compound	symmetry	system	lab value	functional	remark	result
FeCoPtNi	Pmmm	-1% (001) epitaxial strain, {001} in tetragonal indexing	-	GGA-PBEsol	-	density of electronic states g(E) within roughly 0.4 eV on either side of the Fermi level 0.840 states/eV per atom; spin polarization around the Fermi energy -42.37 %; maximum local spin moment 2.862 μ_B
TiTaNb2N4	P3m1	neutral Ta vacancy, 32-atom cell	-	r²SCAN	-	density of electronic states g(E) within roughly 0.4 eV on either side of the Fermi level 0.346 states/eV per atom
TaWMoSi₆	Cm	neutral interstitial H (Hᵢ), 27-atom simulation cell	-	r²SCAN	-	density of electronic states g(E) within roughly 0.4 eV on either side of the Fermi level 0.183 states/eV per atom
La₂Pd₃IrGe₄	P4mm	Zn at the Ge position (Zn_Ge) (next to 2 Ir and 2 Pd), 12.5% Zn substitution	-	SCAN	-	density of electronic states g(E) within roughly 0.4 eV on either side of the Fermi level 0.591 states/eV per atom
MgAg₅Cd₄	P4/mmm	Pd at the Ag position (Pd_Ag) (site 2 of 3), 10% Pd substitution	-	GGA-PBE	-	density of electronic states g(E) within roughly 0.4 eV on either side of the Fermi level 0.267 states/eV per atom
In₃Al₃N₄As₂	P3m1	-	-	r²SCAN	-	density of electronic states g(E) within roughly 0.4 eV on either side of the Fermi level 0.056 states/eV per atom
IrCo₂Ga₃	P4/mmm	-	-	r²SCAN	-	density of electronic states g(E) within roughly 0.4 eV on either side of the Fermi level 0.342 states/eV per atom; spin polarization around the Fermi energy 23.00 %; maximum local spin moment 0.670 μ_B
Ga₂ScInN₄	Pmmm	-	-	GGA-PBE	-	density of electronic states g(E) within roughly 0.4 eV on either side of the Fermi level 0.063 states/eV per atom
C40 HfSn₂	-	Ti at the Hf position (Ti_Hf), 16.7% Ti substitution	-	r²SCAN	-	density of electronic states g(E) within roughly 0.4 eV on either side of the Fermi level 0.409 states/eV per atom
rock-salt NiO	-	-	ordered moment = 1.9 μB (for Ni)	GGA-PBE	not the ground state	density of electronic states g(E) within roughly 0.4 eV on either side of the Fermi level 0.646 states/eV per atom; spin polarization around the Fermi energy -14.16 %; maximum local spin moment 1.352 μ_B
MnFeTi₄O₈	F4̄3m	-	-	LAK	doubtful	density of electronic states g(E) within roughly 0.4 eV on either side of the Fermi level 0.481 states/eV per atom; spin polarization around the Fermi energy -89.85 %; maximum local spin moment 4.357 μ_B
NbW₃Se₈	Pmm2	-	-	LAK	-	density of electronic states g(E) within roughly 0.4 eV on either side of the Fermi level 0.231 states/eV per atom
InBi	P6₃/mmc	-	-	r²SCAN	-	density of electronic states g(E) within roughly 0.4 eV on either side of the Fermi level 0.590 states/eV per atom
Fe2AsCl	P4mm	-	-	SCAN	-	density of electronic states g(E) within roughly 0.4 eV on either side of the Fermi level 0.500 states/eV per atom; spin polarization around the Fermi energy -9.07 %; maximum local spin moment 2.637 μ_B
YRh2	Fd-3m	-	-	DFT-LDA	-	density of electronic states g(E) within roughly 0.4 eV on either side of the Fermi level 0.722 states/eV per atom
VTeSe	-	Ta at the vanadium position (Ta_V) in a sheet, 8.33% Ta substitution	-	DFT-LDA	-	density of electronic states g(E) within roughly 0.4 eV on either side of the Fermi level 0.736 states/eV per atom; spin polarization around the Fermi energy -8.05 %; total magnetic moment per cell 8.311 μ_B; maximum local spin moment 0.639 μ_B
Ti₄GeSi₇	C2	-	-	MS2	-	density of electronic states g(E) within roughly 0.4 eV on either side of the Fermi level 0.347 states/eV per atom
CaMgHf2P4	P4/mmm	-	-	GGA-PBEsol	doubtful	density of electronic states g(E) within roughly 0.4 eV on either side of the Fermi level 0.251 states/eV per atom
orthorhombic OsB₂	-	-	-	MS2	-	density of electronic states g(E) within roughly 0.4 eV on either side of the Fermi level 0.211 states/eV per atom
Ti3Co3Ge2Si	P3	-	-	r²SCAN	-	density of electronic states g(E) within roughly 0.4 eV on either side of the Fermi level 0.661 states/eV per atom
AgAl₄	P6̄m2	Pb at the Ag position (Pb_Ag), 25% Pb substitution	-	GGA-PBEsol	-	density of electronic states g(E) within roughly 0.4 eV on either side of the Fermi level 0.386 states/eV per atom
BaSrSbVO6	Pm	-	-	r²SCAN	-	density of electronic states g(E) within roughly 0.4 eV on either side of the Fermi level 0.107 states/eV per atom; spin polarization around the Fermi energy 60.67 %; maximum local spin moment 0.461 μ_B
Nb₄CoP	P4/mcc	neutral missing Nb atom (v_Nb), 24-atom simulation cell	-	r²SCAN	-	density of electronic states g(E) within roughly 0.4 eV on either side of the Fermi level 0.846 states/eV per atom
Co₉S₈	I4/mmm	neutral Co on the S site (Co_S) (4-fold site), 34-atom simulation cell	-	RPBE	-	density of electronic states g(E) within roughly 0.4 eV on either side of the Fermi level 0.537 states/eV per atom; spin polarization around the Fermi energy 0.07 %; total magnetic moment per cell 5.44 μ_B; maximum local spin moment 2.027 μ_B